| Compound | Symmetry | System | Functional | Remark | Result |
|---|---|---|---|---|---|
| two-layer pseudowollastonite (monocalcium silicate) | - | under biaxial strain of +2% in the (001) plane, other dimensions fixed | MACE-MPA-0 (machine-learned potential) | - | strain-induced change in total energy 5.141 meV/atom; avg. in-plane stress (+ = tension) 2.859 GPa |
| BaAg2GaGe | I4mm | - | LDA | - | V/N 21.7 A^3/atom |
| CuGaSi2O6 | R32 | - | r²SCAN | - | mass density 5.651 g/cm³; average distance from each atom to its closest neighbor 1.820 Å; a-axis length 4.841 Å; c lattice constant 12.40 Å; ⟨dNN⟩ (Ga site, 3-fold coordination) 1.859 Å |
| Hg₄MgS₅ | R3̄m | - | TPSS | doubtful: it includes the strain energy of another functional's geometry | formation energy per atom -0.26 eV/atom |
| Pd5Sn | C2/m | -1.5% biaxial strain in the (010) plane | GGA-PBEsol | without LO-TO splitting | ω_max(Γ) 222 1/cm |
| AgKPo | P4/nmm | - | r²SCAN | - | a-axis length 4.951 Å; c lattice constant 8.030 Å; mass density 6.006 g/cm³; average distance from each atom to its closest neighbor 3.205 Å |
| Al₃AsInN₃ | Pm | - | r2SCAN+SOC | - | V/N 14.1 A^3/atom |
| stannite Ag₂GeSe₄Zn | - | - | HSE | - | formation energy per atom -0.41 eV/atom |